Simulation summary

Calculations on the reaction SiCl4* → SiCl3* + Cl* on Si-terminated IrSi(011) (axes b < a < c) precovered with 2.5 CH2CHCH2 per nm² (1.57 nm² cell) with optB88-vdW//rev-vdW-DF2 (remark: the same calculation in rev-vdW-DF2 missed its lab check on clean surfaces' barriers; the barrier may be too high, as the path starts above the reactants' lowest state) yield a reaction barrier measured from the adsorbed reactant of 1.09 eV, a transition-state energy referenced to the vapour-phase reactant of 0.55 eV and a transition-state energy relative to that on the clean surface, both referenced to the gas phase of 0.21 eV.

With RPBE//rev-vdW-DF2, we obtain for the reaction Al(CH3)(Cp)* → Al(Cp)* + CH3* on Al/Cu-terminated θ-CuAl2(101) a reaction barrier measured from the adsorbed reactant of 0.50 eV.